DFT results

Tl6Si2O7 in P-3, no. 147
functional: r²SCAN
average volume of thallium atoms by Bader partitioning: 32.6 Å³
average volume of silicon atoms by Bader partitioning: 2.9 Å³
average volume of oxygen atoms by Bader partitioning: 15.7 Å³

Y4Zr2In3N3 in C2/c, no. 15
functional: r²SCAN
average volume of yttrium atoms by Bader partitioning: 15.6 Å³
average volume of zirconium atoms by Bader partitioning: 16.0 Å³
average volume of indium atoms by Bader partitioning: 32.7 Å³
average volume of nitrogen atoms by Bader partitioning: 15.0 Å³